According to r2SCAN meta-GGA, the (001) surface of Ti8O13 (space group C2/m) has a work function Φ of 4.55 eV.
At the r2SCAN meta-GGA level, the (102) Fe₂Ir surface (space group I4/mmm, no. 139) shows a work function Φ of 4.59 eV.
According to DFT (PBEsol), the (211) surface of beta-Ti3Au (space group Pm-3n) has a work function Φ of 3.89 eV.
According to r2SCAN meta-GGA, the (110) Fe₂CoGa surface (space group F4̄3m, no. 216) has a work function Φ of 4.66 eV.
At the r2SCAN meta-GGA level, the (100) FeCo₄ surface (space group I4/m, no. 87) shows a work function Φ of 4.31 eV.
According to r2SCAN meta-GGA, the (101̄7) ScTi₄N₅ surface (space group R3̄m, no. 166) has a work function Φ of 2.23 eV.
At the r2SCAN meta-GGA level, the (111) face-centered cubic Co surface shows a work function Φ of 5.10 eV. Experimentally, Co (fcc, Fm-3m) has a work function of 5 eV.
According to r2SCAN meta-GGA, the (105) Ti₅In₄Al surface (space group P4/mmm, no. 123) has a work function Φ of 4.22 eV.
According to r2SCAN meta-GGA, the (010) BaRh₅As₃ surface (space group Cmcm, no. 63) has a work function Φ of 4.42 eV.
According to r2SCAN meta-GGA, the (103) 1212-type TlSr₂CaCu₂O₇ surface has a work function Φ of 5.68 eV.
At the r2SCAN meta-GGA level, the (112) surface of CoBe3 (space group I4/mmm) shows a work function Φ of 5.14 eV.
According to r2SCAN meta-GGA, the (101̄) Ni₂GaAs surface (space group P2₁/c, no. 14) (non-spin-polarized) has a work function Φ of 4.88 eV.
At the r2SCAN meta-GGA level, the (101) surface of FeGe2 (space group I4/mcm) shows a work function Φ of 4.53 eV.
According to r2SCAN meta-GGA, the (211) surface of A15 Ti3Hg (space group Pm-3n) has a work function Φ of 3.75 eV.
According to r2SCAN meta-GGA, the (311) C15 HfCo₂ surface has a work function Φ of 4.24 eV.
At the r2SCAN meta-GGA level, the (001) Fe₅GaAl₄ surface (space group P4/mmm, no. 123) shows a work function Φ of 4.43 eV.
According to DFT (PBEsol), the (101̄4) MgTi₄Co₅ surface (space group R3̄m, no. 166) has a work function Φ of 3.84 eV.
According to r2SCAN meta-GGA, the (011) surface of Co3Al2Ge2 (space group Immm) has a work function Φ of 4.50 eV.
At the r2SCAN meta-GGA level, the (101) Ni₄GeB surface (space group P2₁/m, no. 11) (non-spin-polarized) shows a work function Φ of 4.89 eV.
According to r2SCAN meta-GGA, the (101̄0) LaIrSn surface (space group P6̄2m, no. 189) has a work function Φ of 2.75 eV.
At the r2SCAN meta-GGA level, the (104) NiRh₃Zn₄ surface (space group P4/mmm, no. 123) (non-spin-polarized) shows a work function Φ of 4.80 eV.
At the r2SCAN+rVV10 level, the (101̄0) BiInO₂ surface (space group P6₃/mmc, no. 194) shows a work function Φ of 3.86 eV.
At the r2SCAN meta-GGA level, the (111) L21 Rh₂MnPb surface shows a work function Φ of 3.95 eV.
According to r2SCAN meta-GGA, the (101) MnNiAs surface (space group Pnma, no. 62) has a work function Φ of 4.08 eV.